Computed values

Task: estimate the PBEsol ΔSCF on r2SCAN+rVV10 geometries result for a C atom (in C3H9O4Si; bonded to 2 H, O and C) of the adsorbed product of the step O-SiHMe(OEt)* + O3 → O-SiH(OEt)(OOOMe)* (earlier: SiHMe(OEt)2 binds at O-H and loses OEt as EtOH) on α-cristobalite SiO2(101) surface with 4.9 single silanol groups per nm² (adsorbate coverage of 0.61 per nm²) (remark: its lab check passed, but had no case like this; the product may have lower forms).
Answer: C 1s core ionization energy (relative to the vacuum level of the surface with no adsorbate, calibrated using one experimental peak) 292.27 eV

Task: estimate the HSE06 ΔSCF on r2SCAN+rVV10 geometries result for a C atom (in CH4AlO; bonded to 3 H and Al) of the adsorbed product of the step O-AlMe2* + H2O → O-AlMe(OH)* + CH4 (earlier: AlMe3 monomer binds at O-H and loses Me as CH4) on hydroxylated hexagonal La2O3(0001) (10.0 OH/nm²) (adsorbate coverage of 0.83 per nm²) (remark: its lab check passed, but had no case like this; one of several forms of this termination; the surface is metastable, as it has a lower form; the product may have lower forms; a little less sure, as it converged slowly).
Answer: C 1s core ionization energy (relative to the vacuum level of the surface with no adsorbate, calibrated using one experimental peak) 287.84 eV

Task: estimate the r2SCAN ΔSCF on r2SCAN+rVV10 geometries result for a C atom (in C6H16NSi; bonded to 3 H and C; one of 4 alike) of reacted SiH3(NiPr2) (split into C6H16FNSi (with F from the slab, with no bond to the surface) and H (on Si)) on F-covered Si(100)-p(2×1) with all dimers doubly occupied (one F per dimer Si) (adsorbate coverage of 0.85 per nm²) (remark: its lab check passed, but had no case like this; other products may be lower).
Answer: C 1s core ionization energy (relative to the vacuum level of the surface with no adsorbate, calibrated using one experimental peak) 290.09 eV

Task: estimate the r2SCAN ΔSCF on r2SCAN+rVV10 geometries result for a C atom (bonded to 2 H, O and C) of intact adsorbed EtOH on clean 4H-SiC (11-20) (adsorbate coverage of 0.93 per nm²) (remark: at best metastable, as a reacted form is lower; less sure, as electrons probably drifted into a level that the hole pulls down).
Answer: C 1s core ionization energy (relative to the vacuum level of the surface with no adsorbate, calibrated using one experimental peak) 292.27 eV, binding energy offset of the carbon 1s photoemission peak from the substrate's own peak 4.46 eV and final-state (screening) contribution to the C 1s binding energy shift from the substrate line 1.75 eV

Q: What does HSE06 ΔSCF on r2SCAN+rVV10 geometries give for a C atom (bonded to 3 H and C; one of 2 alike) of intact adsorbed acetylacetone (enol) on bare bixbyite In2O3(111) (coverage 0.56 per nm²) (remark: at best metastable, as a reacted form is lower)?
A: The C 1s core ionization energy (relative to the vacuum level of the surface with no adsorbate, calibrated using one experimental peak) is 289.68 eV.

Task: estimate the PBEsol ΔSCF on r2SCAN+rVV10 geometries result for a C atom (in C9H17N2Zr; bonded to H, 2 C and Zr; one of 5 alike) of the adsorbed product of the step Ge-H* + ZrCp(NMe2)3 → Ge-Zr(C5H5)(NMe2)2* + HNMe2 on H-covered Ge(100)-p(2×1) with all dimers doubly occupied (one H per dimer Ge) (adsorbate coverage of 0.78 per nm²) (remark: its lab check passed, but had no case like this; the product may have lower forms).
Answer: C 1s core ionization energy (relative to the vacuum level of the surface with no adsorbate, calibrated using one experimental peak) 289.67 eV

Q: What does RPBE ΔSCF on r2SCAN+rVV10 geometries give for a C atom (in C5H5Co; bonded to H, 2 C and Co; one of 5 alike) of the adsorbed product of the step CoCp2 → Co(C5H5)* + C5H5* on clean Al(111) surface (adsorbate coverage of 0.91 per nm²) (remark: its lab check passed, but had no case like this; the product may have lower forms)?
A: The BE(C 1s) relative to the Fermi edge with single-line experimental calibration is 284.68 eV.

Q: What does HSE06 ΔSCF on r2SCAN+rVV10 geometries give for a C atom (bonded to O and 2 C; one of 2 alike) of intact adsorbed acetylacetone (enol) on bare zinc-blende ZnS(110) (coverage 0.82 per nm²) (remark: its lab check passed, but had no case like this; less sure, as electrons probably drifted into a level that the hole pulls down)?
A: The C 1s core ionization energy (relative to the vacuum level of the surface with no adsorbate, calibrated using one experimental peak) is 293.21 eV.

Task: estimate the r2SCAN ΔSCF on r2SCAN+rVV10 geometries result for a C atom (in C2H5Ga; bonded to 3 H and C) of reacted GaEt3 (split into C2H5Ga (on Ta), C2H5 (on Ta), C2H4 (on Ta) and H (on Ta)) on clean Ta(110) surface (adsorbate coverage of 0.81 per nm²) (remark: its lab check passed, but had no case like this; other products may be lower; the hole is probably overscreened in this small cell; a charge-transfer final state, so the main line may lie higher).
Answer: BE(C 1s) relative to the Fermi edge with single-line experimental calibration 284.87 eV

Task: estimate the PBEsol ΔSCF on r2SCAN+rVV10 geometries result for a C atom (in C5HF6O2; bonded to O and 2 C; one of 2 alike) of reacted hexafluoroacetylacetone (enol) (split into C5HF6O2 (on Mg) and H (on O)) on bare MgO(100) (coverage 0.71 per nm²) (remark: its lab check passed, but had no case like this; other products may be lower; less sure, as electrons probably drifted into a level that the hole pulls down).
Answer: C 1s core ionization energy (relative to the vacuum level of the surface with no adsorbate, calibrated using one experimental peak) 292.07 eV

Task: estimate the HSE06 ΔSCF on r2SCAN+rVV10 geometries result for a C atom (bonded to 2 F and C, and to N of the surface) of intact adsorbed hexafluorobutadiene on bare AlN(10-10) (coverage 1.08 per nm²) (remark: its lab check passed, but had no case like this; at best metastable, as a reacted form is lower).
Answer: C 1s core ionization energy (relative to the vacuum level of the surface with no adsorbate, calibrated using one experimental peak) 295.10 eV

Q: What does HSE06 ΔSCF on r2SCAN+rVV10 geometries give for a C atom (in C4H13HfN2O; bonded to 3 H and N; one of 4 alike) of the adsorbed product of the step O-Hf(NMe2)3* + H2O → O-Hf(NMe2)2(OH)* + HNMe2 (earlier: Hf(NMe2)4 binds at O-H and loses NMe2 as HNMe2) on hydroxylated (001) face of monoclinic-phase HfO2 bearing 7.6 bridging OH groups per square nanometer (adsorbate coverage of 0.95 per nm²) (remark: its lab check passed, but had no case like this; the product may have lower forms)?
A: The C 1s core ionization energy (relative to the vacuum level of the surface with no adsorbate, calibrated using one experimental peak) is 290.57 eV.

Q: What does PBEsol ΔSCF on r2SCAN+rVV10 geometries give for a C atom (bonded to 3 F, and to Ru of the surface) of intact adsorbed CF3 on Ru(0001) slab with H adatoms in threefold fcc sites at full monolayer coverage (adsorbate coverage of 0.99 per nm²) (remark: its lab check passed, but had no case like this; at best metastable, as a reacted form is lower)?
A: The BE(C 1s) relative to the Fermi edge with single-line experimental calibration is 289.34 eV.

Task: estimate the r2SCAN ΔSCF on r2SCAN+rVV10 geometries result for a C atom (in C4H10AlO; bonded to 3 H and C; one of 2 alike) of the adsorbed product of the step AlMe2(OiPr) → AlMe(OiPr)* + Me* on bare β-Si3N4(0001) (coverage 0.67 per nm²) (remark: its lab check passed, but had no case like this; the surface is metastable, as it has a lower form; the product may have lower forms).
Answer: C 1s core ionization energy (relative to the vacuum level of the surface with no adsorbate, calibrated using one experimental peak) 290.62 eV

Task: estimate the HSE06 ΔSCF on r2SCAN+rVV10 geometries result for a C atom (in C3H9Si; bonded to 3 H and Si; one of 3 alike) of reacted SiMe3Cl (split into C3H10OSi (with OH from the slab, with no bond to the surface) and Cl (on Ga)) on (0001) face of GaN with three quarters of its outermost gallium atoms bound to OH and the remainder to H2O (adsorbate coverage of 0.95 per nm²) (remark: its lab check passed, but had no case like this; the slab has an unscreened polarization field; the surface is metastable, as it has a lower form; the slab's own field lowers the top's lines by roughly 0.2 eV against the substrate's; other products may be lower).
Answer: C 1s core ionization energy (relative to the vacuum level of the surface with no adsorbate, calibrated using one experimental peak) 289.23 eV

Task: estimate the RPBE ΔSCF on r2SCAN+rVV10 geometries result for a C atom (bonded to O and W, and to 3 W of the surface; C-O 1.38 Å, C-W 2.59 Å, C-surface W 2.02 to 2.29 Å; one of 2 alike) of intact adsorbed W(CO)6 on clean W(110) surface (adsorbate coverage of 0.88 per nm²) (remark: its lab check passed, but had no case like this; partly dissociated, with a bond stretched by over 18%; at best metastable, as a reacted form is lower).
Answer: BE(C 1s) relative to the Fermi edge with single-line experimental calibration 284.38 eV

Task: estimate the PBEsol ΔSCF on r2SCAN+rVV10 geometries result for a C atom (in C6H18N3O3Ti; bonded to 2 H, N and O) of the adsorbed product of the step O-Ti(NMe2)3* + O3 → O-Ti(NMe2)2(NMeCH2-OOOH)* (earlier: Ti(NMe2)4 binds at O-H and loses NMe2 as HNMe2) on surface-hydroxylated anatase TiO2(001) (4.7 OH_t/nm²) (adsorbate coverage of 0.78 per nm²) (remark: its lab check passed, but had no case like this; the real surface's full reconstruction is left out; the product may have lower forms).
Answer: C 1s core ionization energy (relative to the vacuum level of the surface with no adsorbate, calibrated using one experimental peak) 291.93 eV

Q: What does PBEsol ΔSCF on r2SCAN+rVV10 geometries give for a C atom (in C9H21O3Ti; bonded to 3 H and C; C-C 1.51 Å; one of 4 alike) of the adsorbed product of the step Ti(OiPr)4 → Ti(OiPr)3* + OiPr* on clean wurtzite ZnO(10-10) (adsorbate coverage of 0.75 per nm²) (remark: its lab check passed, but had no case like this; the product may have lower forms)?
A: The C 1s core ionization energy (relative to the vacuum level of the surface with no adsorbate, calibrated using one experimental peak) is 289.91 eV.

Task: estimate the RPBE ΔSCF on r2SCAN+rVV10 geometries result for a C atom (bonded to H, 2 C and Ir; C-C 1.43 to 1.51 Å, C-Ir 2.18 Å; one of 4 alike) of intact adsorbed (1,3-cyclohexadiene)(methylcyclopentadienyl)iridium on Ir(111), with a quarter layer of O in fcc hollows (2×2) (coverage 0.98 per nm²) (remark: its lab check passed, but had no case like this; partly dissociated, with a bond stretched by over 18%; a bond of the surface opens).
Answer: BE(C 1s) relative to the Fermi edge with single-line experimental calibration 284.14 eV

Q: What does r2SCAN ΔSCF on r2SCAN+rVV10 geometries give for a C atom (in C12H29N3Ta; bonded to N and 3 C) of the adsorbed product of the step O-H* + Ta(NtBu)(NEt2)3 → O-Ta(NtBu)(NEt2)2* + HNEt2 on OH-terminated amorphous Ta2O5 (4.7 OH nm⁻²) (adsorbate coverage of 0.79 per nm²) (remark: its lab check passed, but had no case like this; one small patch, and a learned potential made the glass; the surface is metastable, as it has a lower form; the product may have lower forms)?
A: The C 1s core ionization energy (relative to the vacuum level of the surface with no adsorbate, calibrated using one experimental peak) is 289.85 eV.

Q: What does r2SCAN ΔSCF on r2SCAN+rVV10 geometries give for a C atom (bonded to 3 H and C; 3.5 Å above the adsorbate-free surface's top heavy atom; one of 3 alike) of intact adsorbed Si(OEt)4 on clean Cu(111) surface (adsorbate coverage of 0.67 per nm²) (remark: its lab check passed, but had no case like this)?
A: The BE(C 1s) relative to the Fermi edge with single-line experimental calibration is 285.15 eV.

Q: What does PBEsol ΔSCF on r2SCAN+rVV10 geometries give for a C atom (bonded to 2 O and C, and to C of the surface) of intact adsorbed acetic acid on bare (100) face of diamond, reconstructed 2×1 with symmetric dimers (adsorbate coverage of 0.99 per nm²) (remark: a lower magnetic state wasn't used; at best metastable, as a reacted form is lower)?
A: The C 1s core ionization energy (relative to the vacuum level of the surface with no adsorbate, calibrated using one experimental peak) is 293.02 eV and the binding energy offset of the carbon 1s photoemission peak from the substrate's own peak is 1.96 eV.

Task: estimate the r2SCAN ΔSCF on r2SCAN+rVV10 geometries result for a C atom (bonded to 2 H, and to N and Ti of the surface) of intact adsorbed CH2 on bare TiN(100) (coverage 0.86 per nm²) (remark: its lab check passed, but had no case like this).
Answer: BE(C 1s) relative to the Fermi edge with single-line experimental calibration 284.81 eV

Task: estimate the r2SCAN ΔSCF on r2SCAN+rVV10 geometries result for a C atom (in C2H6GaO; bonded to 3 H and C) of the adsorbed product of the step O-GaEt2* + H2O → O-GaEt(OH)* + C2H6 (earlier: GaEt3 binds at O-H and loses Et as C2H6) on hydroxylated rutile SnO2(110) (OH_t 4.7 nm⁻², OH_br 4.7 nm⁻²) (adsorbate coverage of 0.78 per nm²) (remark: its lab check passed, but had no case like this; the product may have lower forms).
Answer: C 1s core ionization energy (relative to the vacuum level of the surface with no adsorbate, calibrated using one experimental peak) 289.80 eV